First-principles data

DFT-r2SCAN run on Cd3Zn3Co2Mg4 in R-3m, SL with (m, n) = (2, 2) finished: calculated E_gap = 0.00 eV
DFT-r2SCAN run on La4Se3S3 in Pm, SL with (m, n) = (1, 1) finished: calculated E_gap = 1.26 eV
DFT (LDA) run on V2SiGeO4 in R-3m, 1 + 1 superlattice finished: calculated E_gap = 0.00 eV
DFT-HSE06 run on delafossite CuInO2 in R-3m finished: calculated E_gap = 1.70 eV